Simulation summary

ZnBe₃At₈ [C2, no. 5] was studied in r²SCAN+D3(BJ), where its volume equals 38 Å^3/atom.
Within vdW-DF3-opt2, ordered Ta₀.₅Nb₁.₅Se [P4mm, no. 99] ((001) biaxial strain, ε = -3%) is found to have a volume of 18 Å^3/atom.
Within PET-OMat-S+D3(BJ) (machine-learned potential), MgB2SeS3 [Cm] is found to have a lowest optical phonon frequency at Γ (imaginary shown as negative) of 57.11 cm^-1.
Within GAM, RbPN₂ [Fd3̄m, no. 227] is found to have a bulk modulus B of 177 GPa.
Within SevenNet-0 (machine-learned potential), MgMoN2 [P63/mmc] (+2.25% shear strain between [0001] and [11-20]) is found to have a total energy per atom referenced to zero strain of 1.436 meV atom⁻¹ and a tangential stress of 2.062 GPa.
Within HSE, FeCr₃Mo₂ [R3̄m, no. 166] (8 GPa) is found to have a theoretical E_gap of 0.0 eV.
ordered Sr₂Zn₀.₅Cd₀.₅Bi₂ [Cm, no. 8] was studied in GW (G0W0 from r²SCAN), where its theoretical E_gap equals 0.5 eV.
Within GGA-PBEsol, Ga₂Cd₄AgNaSe₈ [Pm, no. 6] is found to have a bulk modulus B of 49 GPa.
ordered Hg₀.₂₅Cd₀.₇₅Se₀.₅Te₀.₅ [Cmm2, no. 35] was studied in mTASK, where its electron effective mass m* equals 0.11 m_0.
Within GGA-PBEsol, CuNb [P4/mmm, no. 123] (remark: without LO-TO splitting) is found to have a highest phonon wavenumber at q = 0 (without LO–TO splitting) of 240 cm^-1.
Within GGA-PBEsol, N2H8AtCl [F-43m] (at 1.5 GPa) is found to have a volume of 11 Å^3/atom.
AlAgSe₂ [P3m1, no. 156] ((0001) biaxial strain, ε = -1.5%) was studied in B3PW91, where its theoretical smallest direct gap equals 2.140 eV. As measured, unstrained AlAgSe2 (chalcopyrite, I-42d) has a band gap of 2.55 eV.
Within HSE, Ag₂BaSiSe₄ [I4̄2m, no. 121] is found to have a theoretical smallest direct gap of 1.974 eV.
Within HSE, CdB₂O₄ [Cccm, no. 66] (remark: without LO-TO splitting) is found to have a highest phonon wavenumber at q = 0 (without LO–TO splitting) of 1261 cm^-1.
Within MACE-MPA-0 (machine-learned potential), Ti2NbC [C2/m] is found to have a volume of 14 Å^3/atom.
Within GGA-PBEsol, ThRb₂Br₂I₄ [C2/m, no. 12] (at the lattice parameters of Cs₂ThBr₂I₄) (remark: without LO-TO splitting) is found to have a highest phonon wavenumber at q = 0 (without LO–TO splitting) of 188 cm^-1.